DFT results

tetragonal LaPdAuSi2 (I-4m2) by r2SCAN → average QTAIM atomic volume of La 20.8 Å^3, average QTAIM atomic volume of Pd 19.1 Å^3, average QTAIM atomic volume of Au 22.0 Å^3, average QTAIM atomic volume of Si 16.3 Å^3
rhombohedral Y2MgP (R-3m) by r²SCAN+rVV10 → average QTAIM atomic volume of Y 19.6 Å^3, average QTAIM atomic volume of Mg 39.6 Å^3, average QTAIM atomic volume of P 29.9 Å^3
monoclinic BaP4O11 (P21/c) by r2SCAN → average QTAIM atomic volume of Ba 26.3 Å^3, average QTAIM atomic volume of P 3.0 Å^3, average QTAIM atomic volume of O 18.0 Å^3
monoclinic BaCaGeSe4 (P21/m) by r²SCAN+rVV10 → average QTAIM atomic volume of Ba 27.6 Å^3, average QTAIM atomic volume of Ca 14.6 Å^3, average QTAIM atomic volume of Ge 14.4 Å^3, average QTAIM atomic volume of Se 35.5 Å^3
Au2SiBi (R-3m) by r2SCAN → average QTAIM atomic volume of Au 23.1 Å^3, average QTAIM atomic volume of Si 13.5 Å^3, average QTAIM atomic volume of Bi 24.8 Å^3
CsRb3Cr2O8 (P-3m1) by r2SCAN → average QTAIM atomic volume of Cs 35.7 Å^3, average QTAIM atomic volume of Rb 27.1 Å^3, average QTAIM atomic volume of Cr 7.3 Å^3, average QTAIM atomic volume of O 18.8 Å^3
tetragonal Sr3MgZn2 (P4/mmm) by r2SCAN → average QTAIM atomic volume of Sr 23.2 Å^3, average QTAIM atomic volume of Mg 44.1 Å^3, average QTAIM atomic volume of Zn 38.1 Å^3
RhAu2Zn5 (I4/mmm) by r2SCAN → average QTAIM atomic volume of Rh 17.9 Å^3, average QTAIM atomic volume of Au 19.1 Å^3, average QTAIM atomic volume of Zn 12.2 Å^3